Simulation summary

HfZr2S3Se3 [Cm, No. 8], +1.6% biaxial strain in the (001) plane, other dimensions held / r²SCAN+rVV10 / directionally averaged hole effective mass (harmonic mean): 0.755 mₑ
Hg2SiS4 [I-42m, No. 121] / SG4 / directionally averaged hole effective mass (harmonic mean): 0.895 mₑ / G_Hill: 14.51 GPa / E_Hill: 38.12 GPa / C11: 45.16 GPa / C12: 23.41 GPa
HfZrPtS6 [P3m1, No. 156] / r²SCAN+D3(BJ) / directionally averaged hole effective mass (harmonic mean): 1.062 mₑ
Ir2P3N [P2_1, No. 4] / DFT-PBEsol / directionally averaged hole effective mass (harmonic mean): 0.309 mₑ
Zn2HgS2Te [I-4m2, No. 119] / optB86b-vdW / directionally averaged hole effective mass (harmonic mean): 0.123 mₑ
C3H3N7S3 [P-1, No. 2] / r²SCAN+D3(BJ) (remark: doubtful) / directionally averaged hole effective mass (harmonic mean): 4.656 mₑ
NaLi2YP2 [P-3m1, No. 164] / DFT (r2SCAN) / directionally averaged hole effective mass (harmonic mean): 0.321 mₑ
WSSe [P3m1, No. 156], +1.5% biaxial strain in the (0001) plane / r²SCAN+D3(BJ) / directionally averaged hole effective mass (harmonic mean): 0.773 mₑ / E(ε) − E(0): 7.038 meV per atom / mean biaxial stress (tension positive): 3.901 GPa
AlInCr2O8 [P-3m1] / DFT (r2SCAN) / directionally averaged hole effective mass (harmonic mean): 1.162 mₑ
LaScOS2 [P4/nmm] / DFT (r2SCAN) / directionally averaged hole effective mass (harmonic mean): 0.862 mₑ / median of the optical transition energies: 5.690 eV
La2YBiO4Te2 [Amm2, No. 38] / DFT (r2SCAN) / directionally averaged hole effective mass (harmonic mean): 0.648 mₑ
Pb3HfTi2O9 [Pm] / DFT-PBEsol (remark: doubtful) / directionally averaged hole effective mass (harmonic mean): 0.505 mₑ